[MACE-MPA-0 (machine-learned potential)] Ta2VC3 (P-3m1): elastic stiffness constant C44 = 222.9 GPa, Hill-averaged Poisson ratio = 0.248, speed of sound (longitudinal, polycrystalline) = 7.085 km s⁻¹, aggregate shear-wave velocity VS = 4.103 km s⁻¹, Debye characteristic temperature from elastic data = 619.0 K
[GGA-PBE] chalcopyrite copper indium disulfide(110) surface, d_slab = 9.9 Å: ionization potential (IP) = 5.08 eV [expt.: CuInS2 (I-42d): ionisation energy 5.05 eV]
[r2SCAN+D3(BJ)] BiSbSeTe2 (No. 6), sheet, 1 ML (remark: doubtful): E_vac − E_CBM = 4.61 eV
[PET-OMat-S (machine-learned potential)] Br2CdCl4Cs2Pb (No. 123): ΔHf = -1.58 eV per atom
[r²SCAN] AlAsNi2(010) surface (No. 31), d_slab = 10.8 Å (remark: doubtful: it includes the strain energy of another functional's geometry): specific surface energy = 2.17 J/m2
[GGA-PBEsol] SnGeO4 (Cmmm), neutral Ge-on-Sn antisite, 24-atom cell, from the pure elements: E_f = 0.09 eV
[HSE] Ge3N8Sn3 (No. 174): calculated energy band gap = 2.06 eV
[r²SCAN] As5Ga2In3(11-20) surface (No. 8), d_slab = 8.4 Å: average nearest-neighbor distance = 2.514 angstrom, film thickness (nucleus to nucleus) = 7.122 angstrom, shortest interatomic distance d_min = 2.427 angstrom
[HSE] BrCl2Na3(11-20) surface (No. 187), d_slab = 6.0 Å: calculated min. direct gap = 5.151 eV
[rev-vdW-DF2] S8TaW3 (No. 25), Bi-on-W substitution (Bi_W) (site 3 of 3), site fraction 1/6: substitution energy E_sub = 5.59 eV
[GGA-PBEsol] Cd5SSe6Zn2 (No. 160), Li-on-Cd substitution (Li_Cd) (site 5 of 5), 20% Li doping: lattice parameter along the a axis = 4.100 angstrom, unit cell dimension c = 73.01 angstrom, mean dopant–neighbour distance over the 4 closest atoms = 2.565 angstrom, atomic volume change ΔΩ/Ω0 = -2.368 %
[r²SCAN] Al4GeO8 (C2/m), (001) surface, 7.6 Å film: specific surface energy = 1.58 J/m2
[AM05] 2H-aluminum monophosphide(11-20) surface, d_slab = 7.7 Å: ionization potential (IP) = 5.70 eV
[vdW-DF-C09] zinc blende indium monoantimonide(110) surface, d_slab = 11.5 Å: specific surface energy = 0.54 J/m2
[rev-vdW-DF2] GeSb2Se2Te2 (R3m): ΔHf = -0.04 eV per atom
[r2SCAN+rVV10] MoSeTe3W (No. 156): calculated energy band gap = 0.81 eV
[r2SCAN+D3(BJ)] MoSe4W (No. 187): lattice parameter along the a axis = 3.301 angstrom, unit cell dimension c = 13.04 angstrom
[PET-OMat-S (machine-learned potential)] titanium digermanide(010) surface (No. 71), d_slab = 3.5 Å: specific surface energy = 1.03 J/m2
[DFT-LDA] zinc blende boron monophosphide, Si-on-B substitution (Si_B), site fraction 1/27: calculated widest DOS gap near the Fermi level EF = 1.122 eV, calculated energy separation between the highest filled and lowest empty states = 0.000 eV [expt.: undoped BP (F-43m): band gap 2.1 eV (indirect)]
[EAM (force field)] FeNiPt(11-20) surface (No. 156), d_slab = 4.0 Å: specific surface energy = 2.54 J/m2
[r²SCAN] CrB-type tantalum monoboride(001) surface, d_slab = 6.3 Å: density of electronic states g(E) within roughly 0.2 eV on either side of the Fermi level = 0.325 states/eV per atom
[GGA-PBEsol] R-phase bismuth iron oxide (remark: not the ground state): net spin moment = 0.80 Bohr magnetons per atom [expt.: BiFeO3 (perovskite): saturation moment per atom 0.01 μB (in a saturating field, 5 K, weak ferromagnetism of canted antiferromagnet, epitaxial film, SQUID magnetometry)]
[PBE0@PBE] lithium chloride (No. 71), with +1.6% equibiaxial strain applied parallel to (110): calculated widest DOS gap near the Fermi level EF = 8.439 eV, calculated energy separation between the highest filled and lowest empty states = 8.439 eV [expt.: unstrained LiCl (rock salt, Fm-3m): band gap 9.4 eV (mostly low-temperature values)]
[MS2] In (Im-3m), (110) surface, 13.5 Å film (remark: doubtful): density of electronic states g(E) within roughly 0.2 eV on either side of the Fermi level = 0.522 states/eV per atom